DFT results

| crystal | symmetry | system | method | remark | result |
|---|---|---|---|---|---|
| Sr<sub>2</sub>NiO<sub>4</sub> | Pnma | - | DFT (r2SCAN) | - | maximum atomic magnetic moment μ<sub>max</sub> 1.92 Bohr magnetons; magnetisation μ<sub>0M</sub> 0.00 T; E(lowest non-FM order) − E(FM) -24 meV per magnetic atom |
| YNiWO<sub>6</sub> | Pna2<sub>1</sub> | - | r2SCAN+U, harmonic | - | softest zone-centre optic mode frequency (r²SCAN+U, negative when imaginary) 79 cm-1; highest zone-centre mode frequency from r²SCAN+U, neglecting LO–TO splitting 857 cm-1; lowest phonon frequency at cell-doubling wave vectors (r2SCAN+U, negative if imaginary) 48 cm-1; largest imaginary phonon frequency (r2SCAN+U, reported as negative, 0 if none) 0 cm-1; maximum phonon frequency ω<sub>max</sub> calculated with r²SCAN+U 864 cm-1; average phonon frequency (r2SCAN+U) 378 cm-1 |
| Bi<sub>3</sub>SbS<sub>6</sub> | Pm | - | r2SCAN+rVV10 | - | shear modulus G 12 GPa; Young's modulus 32 GPa |
| LiMg2Pd | Fm-3m | - | DFT (r2SCAN) | - | shear modulus G 30 GPa; Young's modulus 77 GPa |
| Al<sub>2</sub>WO<sub>6</sub> | P-31m | - | r2SCAN+U | - | magnetization M 0.00 μ_B/atom |
| Lu<sub>2</sub>O<sub>2</sub>Te | P2<sub>1</sub>/m | - | DFT-PBEsol | - | bulk modulus K 93 GPa |
| BaSnS2 | P21/c | - | HSE06+D3 | - | magnetization M 0.00 μ_B/atom |
| Ni<sub>2</sub>In<sub>2</sub>O<sub>7</sub> | Fd-3m | - | DFT (r2SCAN) | - | formation energy -1.36 eV per atom |
| defect pyrochlore silver antimonate | - | ion: Ag, by: interstitial, directions: 1 | r2SCAN (on a learned potential's structures, which DFT didn't relax again where its forces were small, with any size correction from that potential's own relaxations) | - | migration energy E<sub>m</sub> of Ag_i along the easiest route 0.08 eV |
| Nb<sub>4</sub>WO<sub>13</sub> | P1 | interstitial helium | DFT (r2SCAN) | - | binding energy E<sub>b</sub> of one inserted He atom -0.44 eV; relaxation volume of one He interstitial 1.0 Å3; He-induced change in net cell magnetic moment (one atom added) 0.00 Bohr magnetons |
| Cu9O10 | P-1 | - | r2SCAN+U+rVV10 | - | V/N 10.6 Å³ per atom |
| Hf12InPbGe4C6 | P-6 | - | DFT (r2SCAN) | - | magnetization M 0.00 μ_B/atom |
| Ac<sub>2</sub>ScGaO<sub>6</sub> | P2<sub>1</sub>/c | - | DFT (r2SCAN) | - | V/N 13.1 Å³ per atom |
| Sr<sub>2</sub>CdAs<sub>2</sub> | Cmc2<sub>1</sub> | - | r2SCAN+rVV10 | - | shear modulus G 28 GPa; Young's modulus 69 GPa |
| HgVO<sub>3</sub> | P-1 | - | DFT (r2SCAN) | - | r2SCAN high-frequency relative permittivity 5.79 |
| CaLaScHfO6 | P21 | - | DFT (r2SCAN) | - | magnetization M 0.00 μ_B/atom |
| Pd5ZnI | P4/mmm | - | DFT (r2SCAN) | - | volumetric mass density 9.76 g/cm^3; cohesive energy E<sub>c</sub> 3.39 eV per atom; N(E<sub>F</sub>) 1.143 per eV per atom |
| InPaO<sub>3</sub> | R3m | no spin | DFT (r2SCAN) | - | formation energy -2.85 eV per atom |
| Sc<sub>2</sub>Mg<sub>3</sub>Pb<sub>3</sub> | P6<sub>3</sub>/mcm | (0001)-oriented surface | DFT (r2SCAN) | - | work function Φ 3.31 eV |
| Sr<sub>5</sub>O<sub>4</sub>Te | Cmmm | - | DFT (r2SCAN) | - | V/N 22.4 Å³ per atom |
| Ba<sub>5</sub>Nb<sub>5</sub>O<sub>14</sub> | P2/m | - | DFT (r2SCAN) | - | volumetric mass density 6.63 g/cm^3; formation energy ΔE<sub>cp</sub> relative to the most competing phases 67 meV per atom; cohesive energy E<sub>c</sub> 6.38 eV per atom; N(E<sub>F</sub>) 0.17 per eV per atom |
| Rb<sub>2</sub>Sc<sub>12</sub>Ge<sub>3</sub>S<sub>12</sub> | C2/m | - | DFT (r2SCAN) | - | formation energy -1.88 eV per atom |
| TaCoB | Pnma | - | DFT (r2SCAN) | - | volumetric mass density 12.90 g/cm^3; formation energy ΔE<sub>cp</sub> relative to the most competing phases 41 meV per atom; cohesive energy E<sub>c</sub> 6.86 eV per atom; N(E<sub>F</sub>) 0.64 per eV per atom |
| Pb<sub>3</sub>BiTe<sub>4</sub> | Pm-3m | interstitial hydrogen | r2SCAN+rVV10 | in a cell of 8 atoms | binding energy E<sub>b</sub> of one inserted H atom -1.04 eV; relaxation volume of one H interstitial 15.1 Å3 |
| K<sub>6</sub>SrSi<sub>4</sub>O<sub>12</sub> | C2/m | - | DFT-PBEsol | - | computed VBM–CBM gap 3.96 eV |
| LiAlGeTe<sub>4</sub> | I-4 | (100)-oriented surface, slab: large | the study of adsorption in HSE06+D4 (starting from r2SCAN+rVV10's structures) | - | adsorption energy ΔE_H calculated with HSE06+D4 -0.23 eV |
| HfTi<sub>5</sub>N<sub>5</sub> | C2/m | (010)-oriented surface | DFT (r2SCAN) | - | r2SCAN-calculated fluorine adsorption energy ΔE_F -2.30 eV |
| MgCoHfO<sub>4</sub> | P4<sub>1</sub>22 | - | r2SCAN+U | - | formation energy -2.86 eV per atom |
| KNaTlGaF<sub>6</sub> | P4<sub>2</sub>/mmc | (112)-oriented surface | DFT (r2SCAN) | - | surface energy 0.44 J/m² |
| K<sub>4</sub>SnS<sub>4</sub> | P-42<sub>1</sub>c | - | hybrid DFT (HSE06) | - | computed minimum direct band gap 3.53 eV; computed E<sub>g</sub>^SOC 3.52 eV |
| AgAu2Al3O6 | C2/m | - | DFT (r2SCAN) | - | bulk modulus K 187 GPa |
| Os<sub>4</sub>Ir<sub>5</sub> | I4/mmm | - | DFT (r2SCAN) | - | formation energy 0.03 eV per atom |